HSE06 run on Ag3CuIn8 intermetallic (P422), neutral native Ag interstitial (Ag_i), cell size N_atoms = 24 finished: density of states within about 0.4 eV of the Fermi level = 0.294 states/eV per atom
HISS run on Ni2AuZn intermetallic (P4/mmm) (remark: doubtful: the cell isn't fully relaxed) finished: density of states within about 0.4 eV of the Fermi level = 0.236 states/eV per atom, spin polarisation near the Fermi level = -5.66 %, shear modulus (Hill average) = 29.00 GPa, Young's modulus (Hill average) = 81.09 GPa, elastic constant C11 = 164.5 GPa, elastic constant C12 = 157.6 GPa